DFT results

PBEsol run on TaNiP in Pnma, orthorhombic finished: shear modulus μ = 107 GPa, elastic modulus = 282 GPa
r2SCAN run on Rb₂Nb₆P₃S₆ in P-62m, hexagonal finished: shear modulus μ = 44 GPa, elastic modulus = 113 GPa
r2SCAN run on Zr₃₀Ag₅In₁₂Ga in I422, tetragonal finished: shear modulus μ = 46 GPa, elastic modulus = 120 GPa
r2SCAN run on Na3Ga3As4O12 in I-43d finished: shear modulus μ = 16 GPa, elastic modulus = 44 GPa
r2SCAN run on CuAl₂Se₄ in I-42m, tetragonal finished: shear modulus μ = 20 GPa, elastic modulus = 52 GPa
r2SCAN run on SrNi2Pt3 in P6/mmm finished: shear modulus μ = 77 GPa, elastic modulus = 197 GPa
r2SCAN run on Cr₅Ge₃ in Cc, monoclinic finished: shear modulus μ = 52 GPa, elastic modulus = 126 GPa
r2SCAN run on La₃SbN in R-3m, rhombohedral finished: shear modulus μ = 30 GPa, elastic modulus = 78 GPa
r2SCAN run on La₄SnSb₂ in I-42d, tetragonal finished: shear modulus μ = 27 GPa, elastic modulus = 70 GPa
r2SCAN+U run on CsRbNaFeF₆ in F-43m, cubic finished: shear modulus μ = 25 GPa, elastic modulus = 63 GPa
r2SCAN run on Y₂Zr₄C₃N₃ in P3m1, trigonal finished: shear modulus μ = 157 GPa, elastic modulus = 378 GPa
PBEsol run on ScHf₃N₄Te₂ in P-3m1, trigonal finished: shear modulus μ = 62 GPa, elastic modulus = 160 GPa
r2SCAN+rVV10 run on D022 NbAl₃ in I4/mmm, tetragonal finished: shear modulus μ = 116 GPa, elastic modulus = 273 GPa
r2SCAN+rVV10 run on CsSi in C2/c, monoclinic finished: shear modulus μ = 6 GPa, elastic modulus = 16 GPa
r2SCAN+U run on TiWO₅ in C2/m, monoclinic finished: shear modulus μ = 58 GPa, elastic modulus = 155 GPa
r2SCAN+U run on CoSc₂O₄ in Fd-3m, cubic finished: shear modulus μ = 75 GPa, elastic modulus = 196 GPa
r2SCAN run on MnSn in P6/mmm, hexagonal finished: shear modulus μ = 48 GPa, elastic modulus = 115 GPa
r2SCAN run on Be3ScN3 in P63/mmc finished: shear modulus μ = 176 GPa, elastic modulus = 414 GPa
r2SCAN run on HfGeSi in Cmcm, orthorhombic finished: shear modulus μ = 87 GPa, elastic modulus = 212 GPa
r2SCAN+rVV10 run on MgHgSi₂P₄ in I-4, tetragonal finished: shear modulus μ = 41 GPa, elastic modulus = 105 GPa
r2SCAN+rVV10 run on SnSb₂ in P-3m1, trigonal finished: shear modulus μ = 28 GPa, elastic modulus = 68 GPa
r2SCAN+rVV10 run on SrSiO₃ in P2₁2₁2₁, orthorhombic finished: shear modulus μ = 39 GPa, elastic modulus = 98 GPa
r2SCAN+U run on BaMgNi₃O₈ in R-3m, rhombohedral finished: shear modulus μ = 48 GPa, elastic modulus = 123 GPa
r2SCAN run on Eu3Sc4O9 in R3 finished: shear modulus μ = 63 GPa, elastic modulus = 165 GPa